DFT results

D019 GaFe3, uniaxially strained by +1% along [0001] by TASK -> magnetization M 1.89 μB per atom
cubic MnCsCl3, +3% biaxial strain parallel to (001), zero out-of-plane strain by DFT-PBEsol -> magnetization M 0.00 μB per atom
MoNa2OCl5 [I4mm] by LAK -> magnetization M 0.11 μB per atom
Np2Te5 [P42/nmc] by mBEEF (remark: doubtful: the k-mesh, or the interpolation on it, may be too coarse) -> magnetization M 0.92 μB per atom
ZrCuF6 [I4/m] by optB88-vdW -> magnetization M 0.12 μB per atom
Ni12Pt3Co [P4/mmm] by TM -> magnetization M 0.71 μB per atom
GaRu2Mn [R-3m], -1.5% (10-10) biaxial strain by hybrid DFT (HSE06) -> magnetization M 0.00 μB per atom
MnGaCu2Se4 [C2] by hybrid DFT (HSE06) -> magnetization M 0.50 μB per atom
L12 Pd3Fe [Pm-3m], uniaxial ε_[110] = -2.4%, ε⊥ = 0 by DFT-PBEsol -> magnetization M 1.08 μB per atom [experiment: unstrained Pd3Fe (Cu3Au type (L1_2), Pm-3m): saturation moment per atom 0.975 μB]
NiCoV2Si2 [P-4m2] by mBEEF (remark: doubtful) -> magnetization M 0.17 μB per atom
InPt6Co [P4/mmm], +0.5% (001) biaxial strain by DFT (r2SCAN) (remark: not the ground state) -> magnetization M 0.42 μB per atom
GaRh2Mn [I4/mmm] by DFT-PBEsol -> magnetization M 1.02 μB per atom
MnPd8 [I4/mmm] by PBEsol+SOC -> magnetization M 0.59 μB per atom
AlRuCo3Ti3 [C222_1], sheared by +4.5% between the [100] and [010] axes by DFT (r2SCAN) -> magnetization M 0.25 μB per atom
SnV2BaO6 [P4/mmm] by TASK -> magnetization M 0.20 μB per atom
Ni4CoFe [P2_1/m] by DFT (r2SCAN) -> magnetization M 1.26 μB per atom
ZnAg2Sm [C2/c] by DFT (r2SCAN) -> magnetization M 1.49 μB per atom
VMnCsF6 [P312] by DFT-PBEsol -> magnetization M 0.78 μB per atom
NpP [Fm-3m] by DFT-PBEsol -> magnetization M 1.79 μB per atom
CrPt7 [I4/mmm], -1.5% uniaxial strain along [001] by DFT (r2SCAN) (remark: doubtful) -> magnetization M 0.37 μB per atom
Pd5Co [Cmmm], external pressure of 2.5 GPa by r2SCAN-L -> magnetization M 0.63 μB per atom
MoLi2NaO4 [P-42_1m] by DFT-PBEsol -> magnetization M 0.09 μB per atom
NaAu3VTe4 [P-43m] by rMS-RPBEl -> magnetization M 0.11 μB per atom
Mg2ZrCrN4 [P2/m] by hybrid DFT (HSE06) -> magnetization M 0.25 μB per atom
V2Ni2CoO8 [Cmce] by DFT (r2SCAN) -> magnetization M 0.00 μB per atom
perovskite-type Mn4C [Pm-3m], +3.6% uniaxial strain along [001] by DFT (LDA) (remark: doubtful: the run may have ended in a false, metastable or unconverged electronic or spin state) -> magnetization M 0.00 μB per atom
CaMnO2 [P4/mmm], spins parallel by DFT (r2SCAN) -> magnetization M 0.90 μB per atom
FeSrSb2O6 [R3] by HSE12s -> magnetization M 0.40 μB per atom
ReZnPb2O6 [I4/m] by OFR2 -> magnetization M 0.10 μB per atom
FeAgI4 [C2] by optB88-vdW -> magnetization M 0.00 μB per atom
Pt3Co5Pd2 [P3m1] by DFT (r2SCAN) -> magnetization M 1.16 μB per atom
CrSnO2 [P63/mmc], spins parallel by AM05 -> magnetization M 0.75 μB per atom